crystal	symmetry	case	theory	remark	result
face-centered cubic Ir	-	-	PBE	-	DOS near EF (about ±0.2 eV) 0.895 states/eV per atom; average Fermi velocity 8.091 10⁵ m/s
PtAuCuAl intermetallic	Pmmm	under 9 GPa	PBEsol	-	DOS near EF (about ±0.2 eV) 0.352 states/eV per atom
Mg3Al2N4	C2/c	-1.5% uniaxial strain along [001]	PET-MAD-S 1.6 (machine-learned potential)	-	cell volume per atom 11 Å3/atom
cobalt platinum palladium silicide (CoPtPd2Si4)	Pm	-	MACE-MPA-0 (machine-learned potential)	-	cell volume per atom 14 Å3/atom
Cs2PdAs2	Cmcm	-	r2SCAN	without LO-TO splitting	highest optical phonon frequency at Γ 289 cm-1
bismuth aluminum oxide (BiAlO3)	R3c	under 5 GPa	WC	-	calculated smallest valence-to-conduction band gap at the same k-point 2.870 eV
lead zinc oxide (PbZnO2)	P4mm	uniaxially strained by +1.2% along [110]	rev-vdW-DF2	-	average transverse strain -0.562 %
O4 Si1 Sn1	Fmmm	-	PBE	-	ΔEf -2.0 eV/atom
beryllium cobalt oxide (Be5CoO6)	Cm	-	LDA	not the ground state	largest local magnetic moment (spin contribution) 2.212 Bohr magnetons
Bi1 Sb1 Se1 Te2	R3m	under 6 GPa	PET-MAD-S 1.6+D3(BJ) (machine-learned potential)	-	cell volume per atom 28 Å3/atom
magnesium zinc oxide (MgZn2O3)	I-4m2	-	PBE	-	cell volume per atom 12 Å3/atom
iron oxide (Fe4O5)	Cmcm	-	PBEsol	-	magnetic moment per atom 1.6 μ_B/atom
FePd9 intermetallic	P-6m2	-	PBE	-	DOS near EF (about ±0.2 eV) 1.608 states/eV per atom; spin polarization near EF -30.07 %; largest local magnetic moment (spin contribution) 3.035 Bohr magnetons
Au1 Br6 Cs2 Sb1	P4/mmm	-	PET-MAD-S 1.6 (machine-learned potential)	-	ΔEf -1.2 eV/atom
niobium vanadium oxide (NbVO5)	Cm	-	AM05	-	calculated bandgap 1.6 eV
O6 Pb1 Sr1 Ti1 Zr1	Pmm2	-	PBE	doubtful: it includes the strain energy of another functional's geometry	ΔEf -2.8 eV/atom